Computed values

1L MoS2 covered by amorphous Al2O3, S atom (bonded to 3 Mo at 2.36 to 2.37 Å; 3.2 Å from the defect's centre; 1.5 Å into the monolayer MoS2 from the other interface) at an S vacancy (charge -1; spin moment 1 μB; 1.6 Å into the monolayer MoS2 from the interface) in a stack by PBEsol ΔSCF on HSE06+D3(BJ) geometries (remark: atoms' shifts narrowly missed their lab check; one small model of the interface) -> ΔEB^initial(S 2p) vs. the same atom without the defect -0.66 eV, final-state contribution to the S 2p core-level shift relative to the same atom without the defect 0.11 eV